Compound & Symmetry & System & Functional & Remark & Result \\
\hline
Si-doped polar orthorhombic Hf$_{0.5}$Zr$_{0.5}$O$_2$ (Pca2₁) with Si on 6.25% of cation sites & - & polar-phase (111) in-plane lattice, ε$_∥$ = -1%, this phase in its lowest-energy epitaxial orientation, single quasirandom Hf$_{15}$Zr$_{15}$Si$_2$O$_{64}$ supercell & HSE06 on r2SCAN+rVV10 geometries & not checked against measurements & energy of the highest filled state with respect to the polar Pca2_1 film's, with the anions as the alignment reference 0.00 eV; E$_{CBM}$ − E$_{CBM}$(polar Pca21 film), aligned at the anions 0.00 eV \\
chlorine-doped β-Ga$_2$O$_3$ (C2/m) at a doping level of 6.3×10²⁰ cm⁻³ (1.11% of the oxygen sites) & - & periodic array of neutral dopants, site beside 3 Ga (1 of them tetrahedral), at the undoped r2SCAN lattice, no spin-orbit coupling & LAK on r2SCAN geometries & not checked against measurements & E$_F$ − E$_C$ 0.817 eV \\
substitutional Zr at the Ni site 4.2 Å below the Al/Ni-terminated NiAl(110) surface & - & - & rev-vdW-DF2 & - & z(Zr) − z(top atoms of clean surface) -3.97 angstrom; Zr displacement from the ideal lattice site 0.18 angstrom; closest zirconium–aluminum contact distance 2.66 angstrom; closest zirconium–nickel contact distance 2.74 angstrom; QTAIM charge of Zr 0.70 e; largest atomic displacement in the host lattice 0.39 angstrom \\
OH adsorbed on fluorinated bixbyite Y2O3(111), with 3.1 bridging F per nm² & - & coverage 0.52 per nm², intact & rev-vdW-DF2//r2SCAN+rVV10 & not checked against measurements; the gap nearly closes, so it's sensitive to the cell and method; a bond of the surface opens & adsorption energy E$_{ads}$ (negative = exothermic) -2.15 eV \\
the aqueous equilibrium [PbCl3]⁻ + Cl⁻ + H2O ⇌ [PbCl4(H2O)]²⁻ & - & - & r2SCAN-D4/SMD//B3LYP-D4 with no outer waters & the same calculation in ωB97M-V/SMD missed its lab check; the method's mean absolute error on like measurements is 8.8 log units & base-10 logarithm of the binding constant K at 25 °C -3.8 \\
CCHCHC* + O* -> CCHCC* + OH* on Co (0001) & - & - & rev-vdW-DF2 & - & carbon-hydrogen distance in the activated complex (bond being broken) 1.54 angstrom; length of the forming H-O bond in the transition state 1.13 angstrom; ν‡ (magnitude of the imaginary frequency, fixed slab) 1008 1/cm; net adsorbate charge at the transition state from Bader analysis -1.77 e; zero-point vibrational energy correction to the forward reaction barrier -0.16 eV \\
aqueous half-reaction [VOCl(H2O)4]⁺ + e⁻ ⇌ [VCl(OH)2(H2O)3] & - & - & r2SCAN-D4/SMD//B3LYP-D4 with no outer waters and a literature proton hydration energy & the same calculation in ωB97M-V/SMD missed its lab check; the method's mean absolute error on like measurements is 0.26 V & standard reduction potential on the SHE scale -0.07 V \\
the second transition state in the aqueous cleavage of the In-O bond of [In(OH)3-OSi(OH)3]⁻ (a cluster model of a silicate of In) by H3PO4 & - & 3 further explicit waters, etchant at 1 mol/L, a path on which the metal first binds the new group; at this point: H transfer & ωB97M-V/SMD//B3LYP-D4 & - & Wiberg bond index (WBI) for the In-O bond to the departing group 0.31; IAO charge on the central In atom 1.58 e; leaving O atom charge (IAO) -0.97 e \\
bare Ir(111) & - & Cl atom (in BCl2; bonded to B) of the adsorbed product of the step BCl3 → BCl2* + Cl*, coverage 0.98 per nm² & RPBE ΔSCF on r2SCAN+rVV10 geometries & its lab check passed, but had no case like this; the product may have lower forms & Cl 2p3/2 core-level binding energy (CLBE, Fermi-level reference, aligned to one measured peak) 198.41 eV \\
the reaction Co(CO)3(NO)* → Co(CO)3* + NO* on Si-terminated CoSi2(111) precovered with 2.7 O per nm² & - & 1.12 nm² cell & r2SCAN+rVV10//rev-vdW-DF2 & the same calculation in rev-vdW-DF2 missed its lab check on clean surfaces' barriers; the surface itself rearranges; the clean surface's value is doubtful; DFT didn't follow the whole path & transition-state destabilisation relative to the clean surface, both energies referenced to the gas (positive = less stable) 0.10 eV \\
Al$_{0.75}$Sc$_{0.25}$N:Ca (rock salt, 6.25 cation% Ca, 2.08% of N sites vacant for charge compensation) & - & stress-free, Al$_{33}$Sc$_{12}$Ca$_3$N$_{47}$ SQS supercell, one configuration & r2SCAN+rVV10 & - & effective coordination number around N 5.5; average bond distance of N to its bonded neighbors 2.083 angstrom \\
the aqueous cleavage of the Si-N bond of Si(NH2)3-NHSiF3 (a cluster model of silicon nitride) by water & - & 3 further explicit waters, in pure water, associative path & PBE0-D3(BJ)/SMD//B3LYP-D4 & this method missed its lab check; probably overstates the barrier, as another protonated group would leave first; ωB97M-V's Si-N barriers are far below those from measured etch rates & overall free-energy barrier ΔG‡ (25 °C, largest climb from the reactants or any earlier minimum, even an off-pathway one) 89.9 kJ mol⁻¹; common logarithm of the transition-state theory (TST) rate per bond per second in pure water at 25 °C -2.9 \\
gas-phase oxidative addition RhCp + SiH2Cl2 → RhH(SiHCl2)Cp & - & - & ωB97X-D3(BJ) & - & Hirshfeld charge of the rhodium atom in the product 0.18 e \\
gas-phase dissociative ionization e⁻ + Hf(NMe2)3(OMe) → Hf(NMe2)3⁺ + OCH3 + 2 e⁻ & - & - & B2GP-PLYP-D3(BJ)//ωB97X-D3(BJ) & not checked against measurements & thermochemical threshold at 0 K 10.53 eV \\
Hf2CuSb3 & P-4m2 & r2SCAN structure & LAK + Boltzmann transport with a constant mean free path & the same calculation in r2SCAN missed its lab check; so anisotropic that a polycrystal's value can lie far from the mean & apparent carrier conc. n$_{Hall}$ at 295 K (from magnitude of avg. R$_H$) 13.3 ×10²² cm⁻³; Hall mobility per nm of mean free path at 295 K 0.263 cm²/(V s) \\
the Σ29 (730)[001] symmetric tilt grain boundary in bcc Mo & - & - & RPBE & the same calculation in r2SCAN missed its lab check & grain boundary formation energy 2.007 J m⁻² \\
gaseous Ge(NMe2)2⁻ & - & doublet, anion of: bis(dimethylamido)germanium & ωB97X-D3(BJ) & - & stockholder (Hirshfeld) charge on Ge -0.20 e; q$_{Hirshfeld}$ per NMe2 ligand -0.40 e; Hirshfeld spin density on Ge 0.76; spin population on each dimethylamido group from Hirshfeld partitioning 0.12 \\
electron-impact dissociative attachment of HfF$_3$Cl gas forming HfF$_3$ and Cl⁻ & - & - & r2SCAN-D4//ωB97X-D3(BJ) & not checked against measurements & thermochemical threshold at 0 K 1.74 eV \\
gas-phase electron-impact dissociative ionization e + NH$_2$OH → HONH⁺ + H + 2e & - & parent molecule: hydroxylamine & r2SCAN-D4//ωB97X-D3(BJ) & - & thermochemical threshold at 0 K 13.12 eV \\
unsupported (110) thin film of polar orthorhombic HfO$_2$ (space group Pmn21) with a thickness of 5 metal-atom layers & - & 2 oxygen per 47 Å² of each face exchanged for 2 fluorine apiece, indices for lattice parameters 3.4, 5.1 and 3.8 Å & r2SCAN+rVV10 & not checked against measurements & out-of-plane distance between metal-ion layers 1 and 2, numbered from each free surface and averaged over the two 2.852 angstrom; out-of-plane distance between metal-ion layers 2 and 3, numbered from each free surface and averaged over the two 2.845 angstrom \\
amorphous In-Ga-Zn-O (In:Ga:Zn = 1:3:6) & - & Ga atom (neighbours O at 1.82, 1.84 and 1.86 Å; H at 1.67 Å; nearest metal Zn at 2.96 Å; 1.67 Å from the defect) at an O vacancy holding one H (charge -1; as H on metal; the missing O was bonded to 1 In, 1 Ga and 2 Zn; nearest metals Ga at 1.9 Å, Zn at 2.0 Å, Zn at 2.3 Å, In at 2.9 Å and Zn at 3.5 Å) & LAK ΔSCF on r2SCAN geometries & not checked against measurements; a learned potential made the glass; it may ionize in a larger cell; metals trap two of the electrons, and in HSE06 such forms are almost never as stable as charge +1; without the cell's charged background, about 0.2 eV higher per unit of positive charge & ΔE$_B$(Ga 2p) with respect to the pristine-film Ga average 0.33 eV \\
unsupported (101) nanosheet comprising 10 cationic layers of t-ZrO$_2$ (P42/nmc) & - & Miller indices referred to a 3.6 × 3.6 × 5.2 Å cell, clean surface & r2SCAN+rVV10 & not checked against measurements & E$_{surf}$ (mean of both faces) 1.46 J m⁻²; excess energy over the monoclinic bulk crystal (space group P21/c) 268.4 meV per cation; polymorph energy of the bulk from which the slab was cut, measured from the monoclinic (P21/c) bulk 60.9 meV per cation; abs. face-to-face vacuum-level offset 0.00 eV \\
α-quartz SiO$_2$ & - & tin-on-silicon substitution neighboring a fluorine-on-oxygen substitution (Sn$_\text{Si}$–F$_\text{O}$), charge 0, spin 1/2, about C1 symmetry, nucleus: F with 1 Si at 1.58 Å, part of the defect, 2.9 Å from the atom with the most spin & HSE06 & in a test radical the isotropic part was over 25% off the all-electron value & ¹⁹F principal hyperfine coupling constant (smallest in magnitude) 3.41 MHz; ¹⁹F principal hyperfine coupling constant (intermediate in magnitude) 3.51 MHz; principal fluorine-19 hyperfine coupling of greatest magnitude 6.87 MHz; core-polarization contribution to the isotropic ¹⁹F hyperfine constant 0.17 MHz \\
cubic C & Fd$\bar{3}$m, no. 227 & under uniaxial compression along [100], all other stress components relaxed & r²SCAN & - & transverse strain perpendicular to the loading direction and to [010] at 12% compressive strain 2.1 %; transverse strain perpendicular to the loading direction and to [010] at 14% compressive strain 2.7 %; transverse strain perpendicular to the loading direction and to [010] at 16% compressive strain 3.3 %; transverse strain perpendicular to the loading direction and to [010] at 18% compressive strain 4.2 %; transverse strain perpendicular to the loading direction and to [010] at 20% compressive strain 5.1 %; transverse strain perpendicular to the loading direction and to [010] at 22% compressive strain 6.1 % \\